Calculated properties

crystal; symmetry; case; method; remark; result
Co2VSn; Fm-3m; pair: Sn V; a learned potential; -; "energy change ΔE for the most favourable interchange of two atoms with a machine-learned force field 1.28 eV; ΔE of the lowest-energy competing ordering in a small cell (machine-learning potential) 24 meV per atom"
GaZn2Se3Br; P1, no. 1; -; derived from HSE06, and from the study of doping limits (r2SCAN+rVV10, against HSE06's band edges); -; separation of the n-type and p-type Fermi-level pinning energies 0.88 eV
anti-ThCr2Si2-type BiLa2O2; -; -; r2SCAN meta-GGA; -; net spin moment 0.0 μB/atom
Zn2(acetylenedicarboxylate)₂(dabco); -; -; PBE-D3; -; "CF4 binding energy 19.8 kJ mol⁻¹; NF3 binding energy 18.5 kJ mol⁻¹; LCD 6.91 angstrom; pore-limiting diameter (PLD) 5.7 angstrom"
Ti5N6; C2/m, no. 12; -; r2SCAN meta-GGA; -; net spin moment 0.0 μB/atom
GdRb7O5; P1, no. 1; -; r2SCAN meta-GGA; -; calculated energy gap 1.8 eV
silicon-doped AlGaN alloy (90% Al, doping level 10^19 cm^-3, growth conditions T = 715 °C and Δμ(N) = −1.1 eV); -; -; r2SCAN (Freysoldt); the most electrons that any dose of the donor gives; log10 of the doping limit in cm⁻³ 15.16
ThPt; Pm-3m; -; DFT (PBE); -; V/N 24 Å³/atom
C14 Laves phase ScTc2; P63/mmc; (0001) surface; DFT (PBE); -; E_surf 2.2 J m-2
SnThF8; P4bm, no. 100; -; HSE06 hybrid DFT; -; calculated energy gap 4.2 eV
Ga2Ni; Fm-3m, no. 225; -; r2SCAN meta-GGA; -; "ρ 7.39 g/cc; cohesion energy 3.76 eV atom⁻¹; D(EF) 0.39 per eV per atom"
BiPb2TlO4; Cmm2, no. 35; -; r2SCAN+rVV10; -; ΔEf -1.2 eV atom⁻¹